Simulation summary

Q: What does G0W0@HSE06 with spin-orbit coupling give for CaAuSb (P63mc, hexagonal)?
A: The E_inv (G0W0, negative for inverted bands) is -0.61 eV, the G0W0 class margin is 0.61 eV and the lasting inversion energy E_inv at the G_0W_0 level is -0.61 eV.

Task: estimate the r²SCAN result for VCo3Pd2 (P-62m).
Answer: maximum local magnetic moment 1.94 μB, μ_0M_s 0.63 T and Fermi-level spin polarization magnitude 29 %

Q: What does r²SCAN give for Cu2RhTiO6 (P-1)?
A: The formation energy per atom is -1.51 eV atom⁻¹.

Q: What does r²SCAN give for LiSi2BN4 (I-4, tetragonal)?
A: The formation energy per atom is -1.10 eV atom⁻¹.

Task: estimate the HSE06 result for Li3S2 (R-3, rhombohedral).
Answer: theoretical min. direct gap 3.07 eV

Q: What does diffusion Monte Carlo on cohesion (with LDA's fixed nodes, against r²SCAN) give for BABF (BaAl(BO3)F2) (P63/m, hexagonal)?
A: The DMC correction to E_coh is -0.06 eV atom⁻¹.

Q: What does HSE06 give for aluminum nitride (AlN) (P63/mmc, hexagonal)?
A: The theoretical VBM–CBM gap is 6.30 eV.
In the lab, AlN (hexagonal) shows a band gap of 6.2 eV (300 K, direct).

Q: What does r²SCAN give for HfTi2N4 (C2/m, monoclinic)?
A: The formation energy per atom is -1.75 eV atom⁻¹.

Task: estimate the r²SCAN result for NiGa2ZrN4 (Pmmm, orthorhombic).
Answer: mean atomic volume 12.5 Å3/atom

Task: estimate the r²SCAN result for Fe4Rh3Ir9 (P4/mmm, tetragonal).
Answer: mean atomic volume 13.7 Å3/atom

Task: estimate the r²SCAN+rVV10 result for ZrSeS2 (P21/m, monoclinic).
Answer: magnetization M 0.00 Bohr magnetons per atom

Q: What does r²SCAN give for Al3OF7 (Cmcm, orthorhombic)?
A: The theoretical VBM–CBM gap is 7.72 eV.

Q: What does r²SCAN+U+rVV10 give for Fe2(SeO3)3 (P1)?
A: The theoretical min. direct gap is 2.00 eV.

Q: What does r²SCAN+rVV10 give for AgCuCdGeSe4 (I-4)?
A: The bulk modulus B_0 is 62 GPa.

Q: What does r²SCAN+rVV10 give for ZrRu2O7 (P21, monoclinic)?
A: The maximum local magnetic moment is 1.08 μB and the μ_0M_s is 0.00 T.

Q: What does r²SCAN give for BeGeN2 (Pna21)?
A: The ρ is 4.96 g/cm^3, the ΔE vs. competing phases is -161 meV atom⁻¹ and the E_coh per atom is 5.08 eV atom⁻¹.

Task: estimate the r²SCAN result for NaFeB2O6 (C2/c, monoclinic).
Answer: formation energy per atom -1.95 eV atom⁻¹

Task: estimate the G0W0@r²SCAN result for Be2O(NO3)2 (Pa-3, cubic).
Answer: smallest direct energy gap from single-shot GW with r²SCAN orbitals and eigenvalues 4.96 eV and energy of the minimum direct gap above E_g in r²SCAN-based G₀W₀ 0.00 eV

Task: estimate the r²SCAN result for CaY2O4 (I-42d, tetragonal).
Answer: formation energy per atom -3.59 eV atom⁻¹

Q: What does r²SCAN give for V3Mn2Co (P-3m1, trigonal)?
A: The formation energy per atom is -0.14 eV atom⁻¹.

Q: What does r²SCAN+U give for V4Mo2O13 (P1, triclinic)?
A: The mean atomic volume is 12.4 Å3/atom.

Q: What does r²SCAN+rVV10 give for FeSc2TaS6 (I-4m2, tetragonal)?
A: The theoretical VBM–CBM gap is 0.00 eV.

Q: What does r²SCAN give for the Fe3B4(121) surface (Immm, orthorhombic)?
A: The electron work function is 4.89 eV.

Q: What does r²SCAN give for the CaCoN(101) surface (P42/mmc, tetragonal)?
A: The specific surface energy is 1.37 J m⁻².